First-principles data

hydroxylated α-cristobalite SiO2(101) with 4.9 single silanols per nm², reaction O-AlMeCl* + O3 → O-AlCl(OOOMe)* (oxidant's insertion; following O-H* + AlMe2Cl → O-AlMeCl* + CH4; the grafted Al is bonded to one O and one OH of the surface), surface supercell of 1.63 nm² by r2SCAN+rVV10 (remark: not checked against measurements) → adsorption energy before reaction (negative if bound) -0.32 eV, reaction energy (from the separated reactants to the product) -3.53 eV
Ru(0001) slab with an ordered (2×2) overlayer of O adatoms in threefold hcp positions (¼ monolayer), C atom (in C4H11NSi; bonded to 3 H and C; 1.7 Å above the adsorbate-free surface's top heavy atom) of reacted SiH3(NEt2) (split into C4H11NSi (on O and Ru) and 2 × H (on Ru)), coverage 0.99 × 10¹⁴ cm⁻² by r2SCAN ΔSCF on r2SCAN+rVV10 geometries (remark: its lab check passed, but had no case like this; other products may be lower) → core-level C 1s binding energy (from the Fermi level, calibrated to one measured line) 284.50 eV